Simulation summary

Sc2ZnGa (No. 225) by r2SCAN (remark: without LO-TO splitting) → highest zone-center phonon 235 cm-1